Computed values

Within HSE06 hybrid DFT, substitutional Sb on the Cd site (SbCd) (site 1 of 4) in ordered Cd0.5Hg0.5S0.625Te0.375 [Pm] (substituted fraction x = 1/8) is found to have a calculated maximum bandgap in the neighbourhood of the Fermi energy of 0.309 eV and a calculated HOMO-LUMO gap of 0.000 eV. Within HISS, substitutional B on the S site (BS) in Bi2Cu2LaS2O4 [C2/m] (substituted fraction x = 1/8) is found to have a N(E) within ~0.4 eV of EF of 0.119 states/eV per atom. Within DFT (PBEsol), the (100) Zn3Ni2Pd2 surface [R-3m] (10.0 Å thin film) is found to have an E_vac − EF of 4.53 eV. Substitutional Sn on the Ge site (SnGe) in Pd4LaCaGe2 [P-6m2] (substituted fraction x = 1/8) was studied in r2SCAN+SOC, where its N(E) within ~0.4 eV of EF equals 0.538 states/eV per atom. A (010) film of Cu2GeTe3 (about 13 Å thick) was studied in vdW-DF-C09, where its N(E) within ~0.2 eV of EF equals 0.164 states/eV per atom. Substitutional C on the N site (CN) in MoHfN [P3m1] (substituted fraction x = 1/9) was studied in HSEsol, where its N(E) within ~0.4 eV of EF equals 0.275 states/eV per atom. the (001) Al3Nb2 surface [C2/m] (14.3 Å thin film) was studied in optB86b-vdW (remark: doubtful: it includes the strain energy of another functional's geometry), where its surface energy γ equals 2.95 J/m². LuYCl2Br4 [C2] was studied in DFT-LDA (remark: doubtful: it includes the strain energy of another functional's geometry), where its ΔHf equals -2.27 eV per atom. Sr3InCrO6 [R-3c] was studied in TM (remark: not the ground state), where its max. atomic spin moment ms equals 2.724 μ_B. Within r2SCAN meta-GGA, MgAg2SiS4 [I-42m] is found to have a D_calc of 3.806 g/cm3, an average nearest-neighbour interatomic distance of 2.281 Å, an a of 5.461 Å, a lattice parameter c of 11.60 Å and an avg. distance from S to its 4 NNs of 2.425 Å. ordered SrMo0.5W0.5O3 [C2/m] was studied in DFT (PBEsol), where its N(E) within ~0.4 eV of EF equals 0.349 states/eV per atom and its mixing enthalpy with respect to Imma SrMoO3 and Imma SrWO3 equals -13.15 meV/atom. Within AM05, the (010) ZnCa3Sr surface [Cm] (4.1 Å thin film) (remark: doubtful) is found to have a N(E) within ~0.2 eV of EF of 0.744 states/eV per atom. Ta5Nb2MoC8 [Pm] was studied in HSE06 hybrid DFT (remark: doubtful: it includes the strain energy of another functional's geometry), where its mixing enthalpy with respect to Fmm2 Ta3NbC4 and Fmm2 NbMo3C4 equals 2.790 meV/atom. Pb6Se2SBr6 [C2/m] was studied in MACE-MPA-0 (machine-learned potential) (remark: doubtful: it includes the strain energy of another functional's geometry), where its ΔHf equals -0.85 eV per atom. Neutral antisite Ti on the Mg sublattice (TiMg) in Cu4TiMg [P4/mmm] (24-atom supercell) was studied in r2SCAN meta-GGA, where its N(E) within ~0.4 eV of EF equals 0.480 states/eV per atom, its near-EF spin polarization equals 11.81 % and its max. atomic spin moment ms equals 0.471 μ_B. Within DFT-LDA, the (001) Al2Mo surface [Cmcm] (9.2 Å thin film) (remark: doubtful: it includes the strain energy of another functional's geometry) is found to have a surface energy γ of 2.49 J/m².